{"compound": "amorphous InGaZnO4 (a-InGaZnO4)", "system": "Ga atom (bonded to 4 O; 3.63 Å from the defect) at interstitial H (charge +1; as a hydroxyl; nearest metals Zn at 2.5 Å, In at 2.6 Å, Ga at 3.0 Å, In at 3.0 Å and In at 3.2 Å)", "method": "DFT-r2SCAN", "remark": "not checked against measurements; a learned potential made the glass; includes a lasting rearrangement of the glass; without the cell's charged background, about 0.2 eV higher per unit of positive charge; with the core hole its sign may differ", "initial-state Ga 1s binding-energy shift (relative to its element's mean in the defect-free film) [eV]": -0.08, "initial-state Ga 1s binding-energy shift (relative to the same atom without the defect) [eV]": -0.28}